First-principles data

| Compound | Space group | Case | Method | Result |
|---|---|---|---|---|
| InAlSb<sub>2</sub> | P-4m2, tetragonal | Al interstitial migration, ion charge: 3, path: the easiest that leads in all three directions | r2SCAN+rVV10 on a learned potential's paths | migration barrier in all three directions 0.76 eV |
| NpI3 | Cmcm | (001) surface, ending in I over NpI, I and I | r2SCAN+rVV10 | surface energy 0.19 J/m² |
| (100) spinel MnCr<sub>2</sub>S<sub>4</sub> surface | Fd-3m, cubic | outermost layer a half-occupied layer of Mn, subsurface 2 S | r2SCAN | mean surface energy 0.85 J/m²; filled surface states above valence top 0.92 eV; mean tensile surface stress averaged over directions -0.4 N/m |
| (100) La<sub>6</sub>P<sub>2</sub>Te<sub>3</sub>S surface | C2/m, monoclinic | outermost layer La, subsurface PTe, La, La and TeS | r2SCAN+rVV10 | work function 2.88 eV |